Formula  Symmetry  Theory  Remark  Result
monoclinic V<sub>2</sub>CuAu<sub>3</sub>  Pm  r²SCAN  doubtful: it includes the strain energy of another functional's geometry  E<sub>mix</sub> (ref. VAu<sub>2</sub> and VCu<sub>2</sub>, both Cmcm) 5.220 meV/atom
ScCoRhSn  Pmmm  r²SCAN  -  VRH Poisson's ratio 0.298; polycrystalline longitudinal elastic wave velocity v<sub>l</sub> 5.270 km/s; transverse elastic wave velocity in the polycrystal 2.828 km/s; Debye temperature from elastic constants 373.8 K